Simulation summary

According to r²SCAN, a P atom occupying a S lattice site (P_S) (site 3 of 5) in a sheet of HfSn2S5Se (doped with 10% phosphorus) (remark: doubtful) has a net spin moment of the cell of 0.333 μB and a largest spin moment on one atom of 0.081 μB.

According to LDA, an Au atom occupying a Mg lattice site (Au_Mg) (next to 1 S and 3 Se) in Mg2Cd4S5Se (P3m1) (substitution level 1/6) (remark: doubtful: the moment doesn't fit the electron count, so bands are partly filled on this k-mesh) has a net spin moment of the cell of 0.556 μB and a largest spin moment on one atom of 0.150 μB.

At the rev-vdW-DF2 level, a neutral Mo-on-Te antisite defect (Mo_Te) in hexagonal MoTe2 (biaxial ε_∥ = +1% on (0001), 24 atoms/cell) (remark: doubtful) shows a net spin moment of the cell of 0.201 μB and a largest spin moment on one atom of 0.079 μB.

At the PBEsol+U level, a neutral vacant Cs site (Va_Cs) (site 3 of 3) in CsMnCl3 (R3m) (30-site supercell) shows a net spin moment of the cell of 9 μB and a largest spin moment on one atom of 4.403 μB.

At the GGA-PBEsol level, N substituting for C (site 2 of 3) in 6H-SiC (P63mc) (1 in 24) (remark: doubtful) shows a net spin moment of the cell of 0.202 μB and a largest spin moment on one atom of 0.008 μB.

At the LDA level, Ni substituting for Cu in delafossite CuInO2 (R-3m) (1 in 7) shows a net spin moment of the cell of 1.074 μB and a largest spin moment on one atom of 0.901 μB.

At the GGA-PBEsol level, a neutral Li-on-Mg antisite defect (Li_Mg) in LiMgH3 (R3c) (70-site supercell) shows a net spin moment of the cell of 0.999 μB and a largest spin moment on one atom of 0.040 μB.

At the r²SCAN level, a neutral vacant Ag site (Va_Ag) in AgAuF4 (I4/mcm) (24-site supercell) (remark: doubtful: the moment doesn't fit the electron count, so bands are partly filled on this k-mesh) shows a net spin moment of the cell of 0.731 μB and a largest spin moment on one atom of 0.250 μB.